Crystal  Symmetry  Case  Functional  Density of states within about 0.4 eV of the Fermi energy [states/eV per atom]
HfW2TiO8  Cmmm  on the lattice of HfZr2TiO8  v2-sregTM  0.503